First-principles data

When a Zn atom (bonded to 4 O and 1 H; to 4 O without the defect; 1.77 Å from the defect) at an O vacancy holding two H (charge 0; as two H on metals; the missing O was bonded to 4 Zn; nearest metals Zn at 2.0 Å, Zn at 2.1 Å, Zn at 2.4 Å, Zn at 2.8 Å and Zn at 2.9 Å) in a-Ga-Zn-O (cation ratio Ga:Zn = 1:5) is calculated with r2SCAN (remark: not checked against measurements; a learned potential made the glass; includes a lasting rearrangement of the glass; with the core hole its sign may differ), the initial-state chemical shift of the Zn 1s binding energy from its mean in the defect-free film is 0.28 eV and the initial-state ΔBE(Zn 1s) vs. the same atom without the defect is -0.27 eV. When a Zn atom (bonded to 3 O and 1 H; to 4 O without the defect; 1.72 Å from the defect) at interstitial H (charge -1; as H on metal; nearest metals Zn at 1.7 Å, Zn at 1.7 Å, Zn at 3.2 Å, Ga at 3.3 Å and Ga at 3.3 Å) in a-Ga-Zn-O (cation ratio Ga:Zn = 1:1) is calculated with HSE06 on r2SCAN geometries (remark: such values missed their lab check; a learned potential made the glass; usually not the lowest form at this charge), the C_Q(⁶⁷Zn) is -10.4 MHz. We ran RPBE//r2SCAN+rVV10 on the reaction N2H4(g) + CH3* → N2H3* + CH4(g) (exchange with a surface group; the molecule's H atom bonds to the surface group's C atom, and the rest of the molecule stays on the surface) at a surface In atom on H-passivated InN(0001), except at the reaction site (H on three top atoms in four, a neighbouring In bears H, 1.30 nm² cell) (remark: not checked against measurements; its electronic state is in doubt) and found that its reaction energy from separated reactants to separated products is -0.21 eV and its E<sub>des</sub> of the gaseous product is -0.18 eV. We ran r2SCAN+rVV10 on zinc-doped ZrO<sub>2</sub>, antipolar orthorhombic phase (Pbca), 3.12% of cation sites doped, 1.56% of oxygen sites vacant as compensation (clamped to the polar phase's (111) plane at +2% biaxial strain, in its own lowest orientation, one quasi-random Zr31ZnO63 cell) and found that its effective CN of Zn is 5.8, its d<sub>mean</sub>(Zn), bond length is 2.163 Å, its effective CN of Zr is 6.7, its d<sub>mean</sub>(Zr), bond length is 2.160 Å, its effective CN of O is 3.4 and its d<sub>mean</sub>(O), bond length is 2.160 Å. When tin at the aluminum position (SnAl) in luzonite Ga<sub>0.75</sub>Al<sub>0.25</sub>As in P-43m (an ordered alloy) is calculated with HSE06 (remark: this method missed its lab check), the most positive thermodynamically stable charge state is 1 e and the lowest stable charge state q is 0.00 e. When the aqueous cleavage of the Si-O bond of Si(OH)3-OB(OH)2 (a cluster model of borosilicate glass) by F⁻ with NH4⁺ (3 further explicit waters, etchant at 1 mol/L, its parts already together, associative path) is calculated with LC-ωPBE-D3(BJ)/SMD//B3LYP-D4 (remark: this method missed its lab check; the change with temperature is unreliable), the log10 of the Eyring rate constant per bond (s⁻¹) at 80 °C and 1 M preassociated etchant is 2.6. We ran HSE06 on C on Si's site next to N on C's site in 4H-SiC in P63mc (4H polytype, charge 0, spin 1/2, on the hexagonal site of C and the quasi-cubic site of Si, about Cs symmetry, nucleus: C with 1 C at 1.57 Å and 3 Si at 1.90 to 1.95 Å, 1.57 Å from the atom with the most spin, mean of 2 alike) and found that its smallest-magnitude principal value of the ¹³C hyperfine tensor is -16.6 MHz, its ¹³C hyperfine tensor eigenvalue with the second-largest absolute value is -21.9 MHz, its A(¹³C) principal value (largest in magnitude) is -23.8 MHz and its core spin-polarisation contribution to the ¹³C Fermi contact term is 0.59 MHz. We ran r2SCAN on a free-standing (100) slab, 0.46 nm thick, of cubic Nb<sub>3</sub>Al in Pm-3n (3 atomic layers, both faces Al/Nb-terminated, 300 K, current along the less conductive in-plane <100> axis) (remark: not checked against measurements; magnetic here, unlike the bulk, perhaps spuriously; functionals differ widely on its moments) and found that its ballistic conductance per unit width for a Fermi level shift of -0.2 eV is 3.01 G₀/nm, its ballistic conductance per unit width for a Fermi level shift of -0.1 eV is 3.14 G₀/nm, its ballistic conductance per unit width for a Fermi level shift of +0.1 eV is 3.74 G₀/nm and its ballistic conductance per unit width for a Fermi level shift of +0.2 eV is 3.95 G₀/nm. We ran r2SCAN ΔSCF on r2SCAN+rVV10 geometries on a surface Ga atom (bonded to 3 As, and to N of the adsorbate; 0.4 Å below the adsorbate-free surface's top heavy atom) beside intact adsorbed NH3 on bare GaAs(110) (coverage 0.74 per nm²) (remark: its lab check passed, but had no case like this) and found that its Ga 2p3/2 chemical shift referenced to the substrate's own Ga 2p3/2 line is 0.08 eV, its Ga 2p3/2 XPS shift due to initial-state effects, measured from the substrate's own peak is -0.25 eV and its relaxation contribution to the Ga 2p3/2 chemical shift with respect to the substrate peak is 0.33 eV. When the aqueous conversion of [Mg(C3H2O4)(OH)(H2O)3]⁻ (octahedral, singlet, ligand bound by 2 carboxyl O) to [Mg(C3H2O4)(OH)(H2O)4]⁻ (octahedral, singlet, ligand bound by 1 carboxyl O) (balanced by liquid water; ligand, in any protonation state: malonate) is calculated with ωB97M-V/SMD//B3LYP-D4 with no outer waters (remark: not checked against measurements), the ΔG° at 25 °C is 17.3 kJ/mol. When the reaction Si-C + HBr → Si-Br + H-C of one molecule with one Si-C bond in hybrid organosilica glass (SiCOH) with CH<sub>2</sub> substituted for one in four bridging oxygens (simulation cell Si<sub>32</sub>C<sub>16</sub>O<sub>48</sub>H<sub>32</sub>) (at one 1.85 Å bond picked as typical, with the attacked Si bonded to 2 O and 2 C, and the leaving C to 2 H and 2 Si at angles of 109°, 109° and 110° to the bond) is calculated with r2SCAN+rVV10 (remark: barely checked against measurements; the glass is a bond-switching model; probably about 0.2 eV too low, to judge by coupled cluster on molecules), the reaction barrier measured from the free molecule and the empty glass is 1.44 eV and the energy barrier relative to the most stable pre-reaction complex at the bond is 1.21 eV. When the reaction NiCp(NO)* → Ni(cyclo[CCHCHCHCH])(NO)* + H* on Si-terminated NiSi2(111) precovered with 7.8 Cl per nm² (1.15 nm² cell) is calculated with harmonic transition-state theory on rev-vdW-DF2 (remark: this method missed its lab check on clean surfaces' barriers; the surface itself rearranges; the layer rearranges into a higher form than its reference, and a lower one may exist; any barrier to entering the layer is left out; may be too fast, as any rise to the separated fragments isn't counted), the base-10 logarithm of the reaction probability per incident gas molecule at 300 °C, if not blocked by the layer is -20.4. We ran harmonic transition-state theory on RPBE//rev-vdW-DF2 on the reaction Mo(C6H6)2* + O* → Mo(cyclo[CCHCHCHCHCH])(C6H6)* + OH* on Mo(321) (remark: an adsorbate's ring lies on the surface, and has nearly left its metal; the barrier may be far too high, as the path may not begin at the reactant's lowest pose) and found that its log10 of the forward rate coefficient in s⁻¹ per surface site at 200 °C, for unit coverages of the reactants is -7.3, its log10 of the forward rate coefficient in s⁻¹ per surface site at 300 °C, for unit coverages of the reactants is -3.9, its log10 of the forward rate coefficient in s⁻¹ per surface site at 400 °C, for unit coverages of the reactants is -1.5 and its log10 of the site-normalized backward rate constant in s⁻¹ at unit coverages, 300 °C is -4.7. When the band of the O-H stretch of hydrogen-bonded OH bonded to two Al (the highest in wavenumber of 4 such; one mode per cell) at the reacting site after the step O-H* + (O)2HfCl2* → (O)3HfCl* + HCl (earlier: HfCl4 binds at O-H and loses Cl as HCl, then the grafted group loses Cl as HCl to another O-H) on hydroxylated α-Al<sub>2</sub>O<sub>3</sub>(0001) surface with 15.3 bridging OH groups per nm² (1.4 nm² cell) is calculated with PBEsol (remark: not checked against measurements; the product may have lower forms), the IR intensity per cell with the field normal to the surface is 1.2 km/mol. When the aqueous conversion of [CrO2(C3H3O4)(OH)] (tetrahedral, singlet, ligand bound by 1 carboxyl O, protonated at carboxyl O) to [CrO3(C3H4O4)] (tetrahedral, singlet, ligand bound by 1 carboxyl O, protonated at carboxyl O ×2) (balanced by liquid water; ligand, in any protonation state: malonate) is calculated with LC-ωPBE-D3(BJ)/SMD//B3LYP-D4 with no outer waters (remark: not checked against measurements), the ΔG° at 25 °C is 7.2 kJ/mol. We ran collision theory for hard spheres 5 Å across on the gas-phase protolysis Cu(dmap)2 + HI → Cu(dmap)I + Hdmap (Hdmap: 1-dimethylamino-2-propanol, dmap: 1-dimethylamino-2-propoxide) (remark: not checked against measurements; no saddle was found, and the real rate may be far lower) and found that its upper limit to log₁₀ k at 100 °C (high-pressure limit, k in cm³ molecule⁻¹ s⁻¹) is -9.6, its upper limit to log₁₀ k at 200 °C (high-pressure limit, k in cm³ molecule⁻¹ s⁻¹) is -9.6, its upper limit to log₁₀ k at 300 °C (high-pressure limit, k in cm³ molecule⁻¹ s⁻¹) is -9.5 and its upper limit to log₁₀ k at 400 °C (high-pressure limit, k in cm³ molecule⁻¹ s⁻¹) is -9.5. When an ordered monolayer of the amine C6H7N (R-NH2 → RNH2*, R = phenyl) on clean Ni(111) single-crystal surface (4.81 molecules per nm², 2 per cell) is calculated with BEEF-vdW on rev-vdW-DF2 geometries (remark: not checked against measurements; uncertain by about 0.2 μB), the change in the ferromagnetic slab's spin magnetic moment on monolayer formation is -0.3 μB per molecule. We ran r2SCAN on Ga on P's site at the P core of the 30° Shockley partial in BP in F-43m (Burgers vector 1/6⟨112⟩, line along ⟨110⟩, glide plane (111), core structure: glide set, with its core atoms paired along the line, one defect per 12.8 Å of line) (remark: this method missed its lab check in Si; includes the potential of a charged line, which depends on the cell) and found that its defect–dislocation binding energy at midgap E<sub>F</sub>, q = -2 at the core and q = -1 in the bulk, positive for attraction is 1.60 eV, its defect–dislocation binding energy for q = -1, positive for attraction is 1.47 eV and its defect–dislocation binding energy for q = -2, positive for attraction is 1.89 eV. When a single Nb adatom on Rh(110) is calculated with transition-state theory on PBEsol (remark: the same calculation in r2SCAN+rVV10 missed its lab check on barriers; the adatom is metastable, as it's lower once it enters or rearranges the surface; the prefactor is assumed, and may be tenfold off), the site-exchange rate per path with a top-layer atom, 25 °C is 790000 s⁻¹, the site-exchange rate per path with a top-layer atom, 100 °C is 1.5e+07 s⁻¹, the site-exchange rate per path with a top-layer atom, 250 °C is 4.2e+08 s⁻¹ and the site-exchange rate per path with a top-layer atom, 400 °C is 2.7e+09 s⁻¹. We ran B3LYP-D4/C-PCM with no outer waters on aqueous [Au(NO3)2(H2O)2]⁺ (square planar, singlet, ligand bound by 2 O; ligand, in any protonation state: nitrate) and found that its highest vibrational wavenumber in the harmonic approximation is 3709 cm⁻¹. We ran ωB97X-D3(BJ) on gaseous SbH(NEtMe)2⁺ (doublet, cation of: bis(ethylmethylamido)hydridoantimony) and found that its ZPVE is 6.216 eV. We ran r2SCAN ΔSCF on a C atom (bonded to 6 Ti at 2.03 to 2.16 Å; 4.1 Å from the defect's centre; 2.0 Å into the electrode from the electrode's outer plane) at N on C's site (2.1 Å into the electrode from the electrode's outer plane) in a stack of Ti<sub>3</sub>AlC(001)/m-HfO<sub>2</sub>(001)/Ti<sub>3</sub>AlC(001) stack (remark: atoms' shifts narrowly missed their lab check; one small model of the interface; the stack's own moments are left out) and found that its Fermi-level-referenced C 1s binding energy (calibrated with one measured line) is 282.03 eV and its C 1s binding energy shift with respect to the average peak position within the electrode without the defect is 0.04 eV. We ran HSE06 on r2SCAN geometries on an H atom (neighbours Ga at 1.69 Å (which has 4 O), In at 1.98 Å (4 O); nearest O at 2.40 and 2.48 Å) at an O vacancy holding one H (charge -1; as H on metal; the missing O was bonded to 1 In, 1 Ga and 1 Zn; nearest metals Ga at 1.7 Å, Zn at 1.7 Å, In at 2.4 Å, Ga at 2.6 Å and In at 2.9 Å) in non-crystalline InGaZnO<sub>4</sub> (remark: such values missed their lab check, which had only other elements; a learned potential made the glass; it may ionize in a larger cell; metals trap two of the electrons, and in HSE06 such forms are almost never as stable as charge +1) and found that its nuclear quadrupole coupling constant C_Q of ²H is 0.075 MHz and its electric-field-gradient (EFG) asymmetry η is 0.16. When aqueous [WO2(C2H2O3)(OH)2]²⁻ (distorted octahedral, singlet, ligand bound by 1 alcohol O and 1 carboxyl O; ligand, in any protonation state: glycolate) is calculated with B3LYP-D4/C-PCM with no outer waters, the length of the W–O bond to the ligand's alcohol group is 2.027 Å, the r(W–O_carboxyl) is 2.308 Å, the minimum W–O(oxo) distance is 1.758 Å, the longest W–O<sub>oxo</sub> bond length is 1.764 Å and the r(W-OH) is 1.998 Å.